DFT results

1. amorphous SiO2 with 4.1 OH per nm², tetrakis(dimethylamido)zirconium adsorbed on a full inhibitor layer of bis(dimethylamino)dimethylsilane (bound by SiMe2(NMe2)2 + H* → SiC4H12N* + C2H7N; 2.1 per nm²), 1.45 nm² cell: rev-vdW-DF2//r2SCAN+rVV10 (remark: not checked against measurements; one patch of a glass that a learned potential made; the slab has a lower form) E$_{ads}$ of the molecule (negative = bound) -0.64 eV